Computed values

TiW2NbO8 (titanium tungsten niobium oxide) [Imm2], (010) face, 3.4 Å thick by TM (remark: doubtful: it includes the strain energy of another functional's geometry) → E_surf 1.3 J/m^2
YAu2Ga2 intermetallic [P4/nmm], (100) face, 6.4 Å thick by PBEsol → E_surf 1.2 J/m^2
Ti3Cu2Al4 [C2/m], (001) surface, 20.3 Å film by HSE06 (remark: doubtful: it includes the strain energy of another functional's geometry) → E_surf 1.8 J/m^2
YScPt [P-62m], (10-10) surface, 12.2 Å film by HSE06 (remark: doubtful: it includes the strain energy of another functional's geometry) → E_surf 1.3 J/m^2